With r2SCAN+rVV10, we obtain for Pd2HfIn in Fm-3m a total magnetic moment per atom of 0.00 μB per atom.